[one-shot HSE06 on r²SCAN+rVV10 orbitals and geometries] slab model of the antipolar orthorhombic Pbca HfO2 (010) surface (free-standing, 5 cation layers), indices in the a, b, c = 10.0, 5.2, 5.0 Å setting, adsorbate-free (remark: not checked against measurements; the k-mesh can miss a band edge): ionisation potential averaged over the two faces = 9.09 eV, Eea averaged over the two sides = 3.80 eV, calculated band gap (counting any surface states) = 5.29 eV
[HSE06] hexagonal La2O3 (P-3m1), vacancy of La, in its lowest form at each charge (remark: not checked against measurements): change in defect formation energy at -1.5% volumetric strain under hydrostatic deformation, charge state -3, Fermi level at the VBM = 111 meV, change in defect formation energy at +1.5% volumetric strain under hydrostatic deformation, charge state -3, Fermi level at the VBM = -138 meV, strain-induced shift in formation energy under -2% in-plane biaxial strain on (001), q = -3, EF = E_VBM = 97 meV, strain-induced shift in formation energy under +2% in-plane biaxial strain on (001), q = -3, EF = E_VBM = -592 meV, change in defect formation energy at -1% strain under uniaxial stress along [100] for charge state -3, most favorable orientation, Fermi level at the VBM = -88 meV, change in defect formation energy at +1% strain under uniaxial stress along [100] for charge state -3, most favorable orientation, Fermi level at the VBM = -80 meV
[r²SCAN+rVV10] amorphous Al2O3 with 7.2 OH per nm², reaction [C6H6N]* + WCl5 → Cl* + [C6H6N]WCl4 at a full inhibitor layer of aniline (bound by aniline + OH* → C6H6N* + H2O; 4.5 per nm²), less one molecule per cell,, 1.11 nm² cell (remark: one patch of a glass that a learned potential made; the slab has a lower form): qB(reacting Al, TS) from Bader charge analysis = 2.56 e, qB(reacting N, TS) from Bader charge analysis = -1.47 e, qB(reacting W, TS) from Bader charge analysis = 2.16 e, qB(reacting Cl, TS) from Bader charge analysis = -0.66 e
[RPBE//rev-vdW-DF2] SiCl2OH on the Mo/Si-terminated (110) surface of tetragonal MoSi2 (remark: the same calculation in rev-vdW-DF2 missed its lab check; some starts fell apart, so it may be short-lived): formation energy relative to H2O(g), SiH4(g), HCl(g) and H2(g) = -2.54 eV
[rev-vdW-DF2] O atom at an interstitial site inside a suspended 2H-MoSe2 monolayer (remark: not checked against measurements): binding energy of the free neutral atom to the sheet (positive if bound) = 3.15 eV
[r²SCAN with semicore states] amorphous In-Ga mixed oxide with a molar In-to-Ga ratio of 2:1, Ga atom (bonded to 4 O at 1.82 to 1.90 Å), non-defective cell, melt-quench realization 1 (remark: such values missed their lab check; a learned potential made the glass): ⁷¹Ga C_Q = 17.3 MHz
[RPBE on r²SCAN geometries] Nb (Im-3m), W on Nb's site at the coherent twin boundary on (112), after sliding sideways from the ideal structure (remark: not checked against measurements): ΔE_seg (site adjacent to the fault plane, nearest position, negative = segregation favored) = 0.125 eV, E_seg at the most stable site near the fault, negative for binding = 0.021 eV
[DD-PBE0 on HSE06 geometries] 4H-SiC, W_Si, 4H polytype, charge 0, spin 1, on the quasi-cubic site of Si, about C3v symmetry, nucleus: C with 3 Si at 1.87 to 1.88 Å and 1 W at 2.07 Å, 2.07 Å from the atom with the most spin: isotropic HFCC for ¹³C = -14.3 MHz, dipolar ¹³C hyperfine coupling constant T (A∥ = a_iso + 2T) = -0.25 MHz, integrated spin magnetization in the atom's Voronoi volume = 0.056 electrons